Simulation summary

At the PBEsol level, the band of the O-H stretch of OH bonded to Si and Y (one mode per cell) at the reacting site before the step Y-O-H* + HfCl4 → Y-O-HfCl3* + HCl (earlier: YCp3 binds at O-H and loses Cp as CpH, then H2O replaces the grafted group's Cp with OH, releasing CpH (twice)) on α-cristobalite SiO$_2$(101) with a single-silanol density of 4.9 nm⁻² (simulation cell of 1.6 nm²) (remark: not checked against measurements; one OH had gained or lost an atom beforehand, which the equation doesn't show; rough, from few k-points) shows an IR band intensity per simulation cell (sum over both field directions parallel to the surface) of 100 km/mol.